DFT results

The recoil ejection of H from the surface of HCl-modified H-Si(111) (originally one H on each top Si, 3.5 HCl/nm² added) (outward normal impulse on the hydrogen atom, bound to 1 surface silicon atom and recessed 0.20 Å from the highest atom, 1.15 nm² simulation cell at 0 K) was studied in DFT (r2SCAN), where its pre-recoil H–Si bond distance between the kicked species and the surface equals 1.48 Å and its pre-kick Bader charge of the kicked H equals -0.62 e.